Simulation summary

DD-RSH-CAM run on orthorhombic Na2PbI4 in Cmmm, No. 65, -1.2% biaxial strain in the (001) plane finished: theoretical E_gap = 4.3 eV
HSE06 hybrid DFT run on triclinic In2AlGaSe6 in P1, No. 1, at 4 GPa finished: theoretical E_gap = 2.0 eV
PET-MAD-S 1.6 (machine-learned potential) run on orthorhombic MgCdZnTe3 in Imm2, No. 44 finished: mean atomic volume = 32 A^3/atom
SevenNet-0 (machine-learned potential) run on hexagonal Eu2Cu2SiGe in P-6m2, No. 187 finished: lowest optical-branch frequency at the BZ center (negative for an imaginary mode) = 61.82 cm-1
r2SCAN meta-GGA run on hexagonal NbN in P-62m, No. 189 finished: c-axis lattice parameter = 2.907 angstrom, density = 7.745 g/cm³, mean distance to the closest neighbouring atom = 2.085 angstrom, average nearest-neighbor distance around Nb (CN = 3) = 2.128 angstrom [experiment: NbN (B1 (NaCl), Fm-3m): density = 8.43 g/cm³]
PBEsol+DMFT run on TiPtS2Se2 in C2/m finished: largest screened d-shell local moment in the paramagnetic phase = 0.000 Bohr magnetons, largest instantaneous d-shell magnetic moment = 1.437 Bohr magnetons
PET-OMat-S (machine-learned potential) run on orthorhombic Ca2CuNi2 in Immm, No. 71 finished: incompressibility = 65 GPa
GW (G0W0@PBE) run on monoclinic PtTeCl2 in P21/m, No. 11 finished: theoretical minimum direct energy gap = 2.551 eV
HSE06 hybrid DFT run on rhombohedral GeSiC2 in R3m, No. 160, at 20 GPa finished: theoretical minimum direct energy gap = 2.890 eV
DFT (PBEsol) run on Lu2S2Se in Immm finished: orientationally averaged effective hole mass (harmonic average) = 0.346 m0, polycrystalline shear modulus in the Voigt-Reuss-Hill approximation = 31.80 GPa, Hill Young's modulus E_H = 80.10 GPa, Poisson's ratio (Voigt–Reuss–Hill average) = 0.260, v_L (polycrystal) = 3.853 km s⁻¹
vdW-DF2 run on Sb2STeSe in P2/m finished: polycrystalline shear modulus in the Voigt-Reuss-Hill approximation = 14.62 GPa, Hill Young's modulus E_H = 36.88 GPa, maximum zone-centre vibrational frequency of the computational cell = 186.0 cm-1, energy relative to the composition-weighted average of Sb2STe2 and Sb2SSe2 in their R-3m forms = 1.799 meV per atom, Poisson's ratio (Voigt–Reuss–Hill average) = 0.261
HSE06 hybrid DFT run on monoclinic Ca2SnGeSe4 in P2/m, No. 10 finished: incompressibility = 54 GPa